Ru₅Si₃ (Pbam, orthorhombic) (spin-orbit: if heavy) was studied in linear response in r²SCAN, where its λe-ph equals 0.71.
Within linear response in r²SCAN, YSc₂Zr₂N₅ (C2/m, monoclinic) is found to have a λe-ph of 0.42.
TiNb₂C₃ (Immm, orthorhombic) was studied in linear response in r²SCAN, where its λe-ph equals 0.65.
Within linear response in r²SCAN, ZrB12 (Fm-3m) (spin-orbit: if heavy) is found to have a λe-ph of 0.70.
Within linear response in r²SCAN, ScTiN2 (R-3m) (spin-orbit: if heavy) is found to have a λe-ph of 0.45.
Nb₃B₂C₂ (R-3m, rhombohedral) (spin-orbit: if heavy) was studied in linear response in r²SCAN, where its λe-ph equals 0.59.
Within linear response in r²SCAN, Nb4C3O2 (Cm) is found to have a λe-ph of 0.65.
Within linear response in PBEsol, BaPb (Cmcm) is found to have a λe-ph of 0.22.
LiSc₂O₃ (I4/mmm, tetragonal) (spin-orbit: if heavy) was studied in linear response in r²SCAN, where its λe-ph equals 0.46.
LiBa₃Zn₂Si₃ (P-62m, hexagonal) (spin-orbit: if heavy) was studied in linear response in r²SCAN, where its λe-ph equals 0.36.
LaZn₁₀Al (I4₁/amd, tetragonal) was studied in linear response in r²SCAN, where its λe-ph equals 0.42.
MgNbB₄ (Immm, orthorhombic) (spin-orbit: if heavy) was studied in linear response in r²SCAN, where its λe-ph equals 0.31.
Within linear response in PBEsol, Nb₃As₂Te₂ (P-3m1, trigonal) is found to have a λe-ph of 0.65.
Within linear response in r²SCAN, Hf6CO (P-31c) is found to have a λe-ph of 0.15.
Sc₃SeS₂ (Fddd, orthorhombic) was studied in linear response in r²SCAN, where its λe-ph equals 0.60.
Within linear response in r²SCAN, Ho₃Tm₂S₆ (C2/m, monoclinic) is found to have a λe-ph of 0.42.
D022 titanium trialuminide was studied in linear response in r²SCAN, where its λe-ph equals 0.17.
Within linear response in r²SCAN, Pd₃Te₄ (Fd-3m, cubic) is found to have a λe-ph of 0.45.
Within linear response in r²SCAN, WC-type vanadium mononitride is found to have a λe-ph of 0.06. In experiments on VN (Fm-3m), the electron–phonon coupling constant is 0.54 (by McMillan's formula, Coulomb parameter 0.11).
Within linear response in r²SCAN, NaSc3S4 (R-3m) is found to have a λe-ph of 0.59.
Ti₄N₃ (Cmmm, orthorhombic) (spin-orbit: if heavy) was studied in linear response in r²SCAN, where its λe-ph equals 0.45.
Mg₂TiB₆ (P6/mmm, hexagonal) (spin-orbit: if heavy) was studied in linear response in r²SCAN, where its λe-ph equals 0.50.
Within linear response in r²SCAN, Nb3C2H (Immm) is found to have a λe-ph of 0.35.
ZrNb5C5 (C2/m) was studied in linear response in r²SCAN, where its λe-ph equals 0.48.